Computed values

| crystal | case | theory | cell spin magnetic moment [μ_B] | maximum spin magnetic moment on a single atom [μ_B] |
|---|---|---|---|---|
| alpha-potassium octahydridotriborate | C on the B site (4-fold site), on 1 of 12 sublattice sites | GGA-PBEsol | 0.999 | 0.250 |